Calculated properties

1. Pd2Hg5 [P4/mbm]: DFT-r2SCAN interband imaginary permittivity ε″ at 3 eV 10, interband imaginary permittivity ε″ at 5 eV 4.6
2. Sn6SeS5 [C2/m]: r2SCAN+rVV10 interband imaginary permittivity ε″ at 0.5 eV 19, interband imaginary permittivity ε″ at 0.75 eV 15, interband imaginary permittivity ε″ at 1 eV 16, interband imaginary permittivity ε″ at 1.25 eV 19, interband imaginary permittivity ε″ at 1.5 eV 22, interband imaginary permittivity ε″ at 2 eV 29
3. AuIn4 [Ccce]: DFT-r2SCAN interband imaginary permittivity ε″ at 3 eV 6.2, interband imaginary permittivity ε″ at 5 eV 2.0
4. Ba2Ni [P42/mnm]: DFT-r2SCAN interband imaginary permittivity ε″ at 3 eV 6.0, interband imaginary permittivity ε″ at 5 eV 1.6